Computed values

Q: What does HSE06 (relaxed in HSE06) give for the chlorine-on-oxygen substitutional defect in Ga$_{2}$O$_{3}$ (amorphous) (O site originally coordinated by three Ga atoms at 1.79, 1.86 and 1.98 Å) (remark: a learned potential made the glass; not checked against measurements; one site in one model; one of its charges may have a lower form; the ion has left its site, so it's more like an interstitial near a neutral vacancy; includes a lasting rearrangement of the glass)?
A: The transition level ε(1+/1-) measured down from the CBM is 0.35 eV.

Task: estimate the r2SCAN result for La on Hf's site next to Ti on Hf's site in HfZrO4 (Pc) (an ordered alloy, in its lowest form at each charge) (remark: the pair may not be bound; the supercell may bias an open shell's anisotropy; not checked against measurements).
Answer: lowest of the three principal elastic dipole components, charge -3, Fermi level pinned to the VBM (positive = lattice dilation) 14.3 eV, intermediate principal component of the defect elastic dipole in charge state -3, Fermi energy at the valence-band maximum, positive for a defect that expands the host 23.8 eV and maximum principal elastic dipole, charge -3, E$_{F}$ − E$_{VBM}$ = 0 (positive for expansion) 35.7 eV

Q: What does HSE06-D3(BJ)//r²SCAN+rVV10 with a CCSD(T) cluster correction give for the reaction O-GeF3* + H2O → O-GeF2(OH)* + HF (co-reactant's ligand exchange; following O-H* + GeF4 → O-GeF3* + HF; the grafted Ge is bonded to one O of the surface) on α-cristobalite SiO$_{2}$(101) at a hydroxyl coverage of 4.9 nm⁻² (one OH per silanol Si) (1.63 nm² supercell) (remark: not checked against measurements)?
A: The reactant adsorption energy (negative if bound) is -0.62 eV, the reaction energy with reactants and products at infinite separation is -0.05 eV, the energy change on going from infinitely separated reactants to surface-bound products, before any desorb is -0.66 eV and the energy cost of releasing the product molecule from the surface into the gas phase is 0.61 eV.

Task: estimate the rev-vdW-DF2//r²SCAN+rVV10 result for the ligand transfer F* + TiCl4 → Cl* + TiFCl3, which hands Cl to a top Ga atom (originally bonded to 3 N and 3 F) on GaN(0001), with three F for every four top Ga atoms (1.40 nm² cell) (remark: not checked against measurements; other bonds change too; the polar slab has an unscreened field).
Answer: adsorption energy before reaction (negative if bound) -2.02 eV, ΔE (separated reactants → separated products) -0.58 eV, E(adsorbed products) − E(separated reactants) -1.69 eV and reaction energy of the product desorption step 1.11 eV

Task: estimate the PBEsol on r²SCAN geometries result for a palladium interstitial in tetragonal Ta$_{4}$N$_{3}$ (I4/mmm) (vacancy-ordered B1 superstructure) (remark: not checked against measurements).
Answer: solution energy of Pd relative to bulk Pd 4.52 eV

Q: What does B2GP-PLYP-D3(BJ)//ωB97X-D3(BJ) give for gaseous Co(vtms)(CO)2(NO) (name: dicarbonyl(nitrosyl)(vinyltrimethylsilane)cobalt) (remark: not checked against measurements)?
A: The adiabatic ionization energy (AIE) is 7.02 eV, the adiabatic electron affinity (EA_a) is 0.97 eV and the vertical detachment energy of the anion is 1.80 eV.

Task: estimate the PBEsol on rescaled r²SCAN geometries result for a free-standing 1.04 nm thick (0001) film of Pt2Al3 (P-3m1) (10 atomic layers, both faces Al-terminated and cut 0.97 Å above the next Pt layer) (remark: not checked against measurements).
Answer: energy ΔE above the bulk crystalline phase (T = 0 K) 0.307 eV atom⁻¹ and surface excess energy based on nominal area at 0 K 1.61 J/m²

Task: estimate the BEEF-vdW on rev-vdW-DF2 geometries result for an ordered monolayer of the carboxylic acid C5H10O2 (R-COOH → RCOO* + H*, R = butyl, H* on a surface anion) on bare rutile TiO2(110) (5.23 molecules per nm², 2 per cell) (remark: this kind of calculation missed its lab check; sensitive to the slab's thickness; such changes were mostly too negative; not every molecule is bonded to the surface; protons moved, so the layer isn't quite the equation's product).
Answer: work function change upon coating (vacuum level shift, no band bending) -1.96 eV

Task: estimate the r2SCAN result for the complex formed by a gallium vacancy and substitutional tin on the indium site in CuAu-type In$_{0.5}$Ga$_{0.5}$As (In and Ga in alternate (001) planes (the real alloy is mostly random), charge -2, atom: As with 1 Ga at 2.42 Å and 2 In at 2.60 Å, 2.2 Å from the defect).
Answer: ground-state Bader charge of As -0.55 e and Δq$_{Bader}$(As) relative to the pristine bulk 0.14 e

Q: What does r²SCAN ΔSCF on r²SCAN+rVV10 geometries give for a surface O atom (bonded to 2 Hf, and to Hf of the adsorbate; 0.2 Å below the adsorbate-free surface's top heavy atom) beside intact adsorbed Hf(NMe2)4 on (001) facet of monoclinic-phase HfO$_{2}$, fluorinated to 7.6 bridging F per nm² (surface concentration Γ = 0.95 nm⁻²) (remark: its lab check passed, but had no case like this; one of several forms of this termination; the surface is metastable, as it has a lower form)?
A: The O 1s binding energy (referenced to the vacuum level of the adsorbate-free surface, calibrated to one measured line) is 536.18 eV, the ΔE$_{B}$(O 1s) relative to the substrate line is -0.26 eV, the initial-state contribution to the O 1s core-level shift relative to the substrate peak is -0.36 eV and the relaxation contribution to the O 1s chemical shift with respect to the substrate peak is 0.10 eV.

Task: estimate the RPBE ΔSCF on r²SCAN+rVV10 geometries result for a C atom (in C2H5; bonded to 2 H and C, and to 2 Cu of the surface) of the adsorbed product of the step ZnEt2 → ZnEt* + Et* on clean Cu(100) (surface concentration Γ = 0.99 nm⁻²) (remark: its lab check passed, but had no case like this; the product may have lower forms).
Answer: BE(C 1s) relative to the Fermi edge with single-line experimental calibration 283.49 eV

Task: estimate the r²SCAN+rVV10 result for the reaction O-H* + O-Al(acac)2* → (O)2Al(acac)* + Hacac (later ligand exchange; following O-H* + Al(acac)3 → O-Al(acac)2* + Hacac; the grafted Al is bonded to one O and two OH of the surface) on hydroxylated α-Al2O3(0001), with 15.3 bridging OH per nm² (1.37 nm² cell) (remark: this method missed its lab check on barriers; the path ends above the lowest product, and the step's own rise may be far lower).
Answer: effective barrier with desorption included (largest climb from any state to a later one along the reaction path) 1.90 eV

Task: estimate the DD-PBE0 result for the Cl_O defect in a-In-Ga-Zn-O with a cation ratio of In:Ga:Zn = 1:4:1 (averaged over sites, Fermi level at E$_{C}$, chemical potentials from ½Cl$_{2}$ and ½O$_{2}$) (remark: a learned potential made the glass; not checked against measurements).
Answer: E$_{form}$, charge state +1 2.81 eV

Q: What does r²SCAN+rVV10 give for SiMe3Cl adsorbed on bare Ru(10-10) (coverage 1.09 per nm², intact) (remark: at best metastable, as a reacted form is lower in r2SCAN+rVV10)?
A: The slab deformation energy is 0.03 eV, the E$_{def}$(adsorbate) is 0.10 eV, the interaction energy (E$_{int}$) of the distorted fragments, adsorbate and surface is -1.27 eV and the non-local dispersion part of the adsorption energy is -0.52 eV.

Q: What does HSE06 on r²SCAN+rVV10 geometries give for polar o-Hf$_{0.5}$Zr$_{0.5}$O$_{2}$ with 3.12% of the cations replaced by Ba and 1.56% of the O sites left vacant as compensation ((001)-oriented film at -2% epitaxial strain, biaxial, one Zr$_{16}$Hf$_{15}$BaO$_{63}$ special quasirandom structure, uniform switching in which polar layers become spacers and vice versa) (remark: not checked against measurements)?
A: The activation barrier for ferroelectric switching is 71.9 meV per formula unit.

Task: estimate the RPBE//r²SCAN+rVV10 result for the etch step (*Si)(*SiH)2SiH + H2O2(g) → (*Si)(*SiH)2Si(OH) + H2O(g) (H2O2 replacing H) on H-terminated Si(110) (one H per surface Si atom) (1.25 nm² surface cell) (remark: not checked against measurements).
Answer: reactant adsorption energy (negative if bound) 0.08 eV and ΔE$_{rxn}$ with reactants and products at infinite separation -3.86 eV